Calculations on C on Ge's site next to a vacancy of Ge in diamond-cubic Ge [Fd-3m] (at the measured lattice, charge -2, spin 1, about Cs symmetry, nucleus: Ge with 3 Ge at 2.49 to 2.52 Å, 4.19 Å from the atom with the most spin, mean of 2 alike) with DD-PBE0 on HSE06 geometries (remark: the isotropic part lacks core polarization) yield an isotropic hyperfine coupling A_iso of the ⁷³Ge nucleus of -76.8 MHz and a b(⁷³Ge) (hyperfine tensor with A∥ = a + 2b) of -2.89 MHz.